DFT results

| compound | symmetry | case | functional | remark | result |
|---|---|---|---|---|---|
| BF2(ads) → BF(ads) + F(ads) on the Rh(111) surface | - | - | harmonic transition-state theory on rev-vdW-DF2 | this method missed its lab check on barriers | 200 °C forward rate constant, log10(k/s⁻¹) 3.2; 300 °C forward rate constant, log10(k/s⁻¹) 4.8; 400 °C forward rate constant, log10(k/s⁻¹) 6.0; base-10 logarithm of the per-site reverse rate constant in s⁻¹ at 300 °C and unit coverages 9.1 |
| the aqueous cleavage of the Si-C bond of Si(CH3)2(OH)-CH3 (a cluster model of a low-k organosilicate) by water | - | 3 further explicit waters, in pure water, an alternative to the lowest path found, direct path with no adduct | DLPNO-CCSD(T)/CBS//B3LYP-D4 plus ωB97M-V/SMD solvation | this method missed its lab check | Gibbs free energy of activation ΔG‡ at 25 °C for the greatest climb from the reactants or any previously reached minimum 221.8 kJ/mol |
| transition state of the gas-phase reaction Hf(CH3O)(MeCp)2(CH3) + Si(OH)(NH2)3 → Hf(OSi(NH2)3)(CH3O)(MeCp)2 + CH4 | - | singlet path; second reactant: a molecular model of a silanol on nitride; surface modeled: silicon nitride | ωB97X-D3(BJ) | - | distance between the Hf and C atoms of the bond being broken 2.56 Å; order of the breaking hafnium-carbon bond from Mayer analysis 0.70; distance between the H and O atoms of the bond being broken 1.08 Å; order of the breaking hydrogen-oxygen bond from Mayer analysis 0.56; r(Hf–O) for the bond being formed 2.25 Å; Mayer bond order of the forming Hf-O bond 0.43 |
| bare RuAl (110) substrate | - | C atom (bonded to 3 H and N; one of 6 alike) of intact adsorbed SiH(NMe2)3, surface coverage 1.00 nm⁻² | PBEsol ΔSCF on r2SCAN+rVV10 geometries | its lab check passed, but had no case like this; at best metastable, as a reacted form is lower; the hole is probably overscreened in this small cell | C 1s binding energy (referenced to the Fermi level, calibrated to one measured line) 285.94 eV |
| 1L-NbOBr2 in the NbOI2-type phase | - | at -2% strain along the halogen-bridged axis with the other axis held, relaxed from a polar start | r2SCAN+rVV10 | not checked against measurements | valence band maximum relative to the vacuum above (at 0.58 of the way from X to S) -6.027 eV; EC(Y) − E_vac,top -4.869 eV |
| gaseous MoO2Cl2(NH2Me) | - | - | PBE0-D3(BJ) | - | central-atom-to-ligand Mo-O distance 1.673 Å; shortest Mo-Cl distance, centre to ligand 2.280 Å; longest Mo–Cl distance from central atom to ligand 2.345 Å; central-atom-to-ligand Mo-N distance 2.285 Å; IAO atomic charge at the Mo centre 1.59 e; QTAIM atomic charge q(Mo) at the central atom 2.53 e |
| InGaZnO4 (amorphous, low density, 4.75 g/cm³) | - | O atom (bonded to 2 Ga and 1 Zn; to 1 In, 2 Ga and 1 Zn without the defect; 2.67 Å from the defect) at interstitial H (charge -1; as a hydroxyl; nearest metals Zn at 2.6 Å, In at 2.7 Å, Ga at 2.7 Å, Zn at 2.8 Å and Ga at 2.9 Å) | LAK on r2SCAN geometries | such values missed their lab check; a learned potential made the glass; metals trap two of the electrons, and in HSE06 such forms are almost never as stable as charge +1; includes a lasting rearrangement of the glass | NQCC C_Q for ¹⁷O 3.26 MHz |
| HfZrO4 | Pc | Ti on Hf's site, polar orthorhombic phase, Hf and Zr in alternate (001) planes, charge +2, spin 1, about C1 symmetry, nucleus: Hf with 7 O at 2.11 to 2.22 Å, 3.28 Å from the atom with the most spin | DD-PBE0 on HSE06 geometries | hardly checked against measurements for such a metal; a lower, rearranged state exists; the isotropic part lacks core polarization | ¹⁷⁷Hf isotropic hyperfine parameter a_iso -6.79 MHz; ¹⁷⁷Hf anisotropic hyperfine parameter b (A∥ = a + 2b) -0.26 MHz |